First-principles data

compound, case, method, remark, ΔZPE of activation from the adsorbed state [eV], difference in zero-point vibrational energy between the transition state and the separated reactants [eV]
Si(111) with every top Si atom bearing a single Cl, "etch step H(g) → H (on its neighbour Si), with none of the surface's bonds parted (the first reaction of H• near the Si-Si back bond of (*Si)3SiCl), 1.15 nm² cell", r2SCAN+rVV10, the saddle may be that of another motion, 0.02, 0.05